Formula & Space group & System & Functional & Result & experiment \\
\hline
Cu$_2$SiTe$_3$ & Imm2 & - & r²SCAN & volumetric mass density 5.720 g/cm³; average nearest-neighbour interatomic distance 2.538 Å; a 4.229 Å; b 12.50 Å; c 5.908 Å; mean bond length between the Te site and its 4 nearest neighbours 2.568 Å & Cu2SiTe3 (phase not stated): density = 5.47 g/cm³ \\
TlP (thallium phosphide) & I4/m & under an applied pressure of 1 GPa & GGA-PBEsol & volumetric mass density 7.984 g/cm³; average nearest-neighbour interatomic distance 2.550 Å; mean bond length between the Tl site and its 9 nearest neighbours 3.263 Å & - \\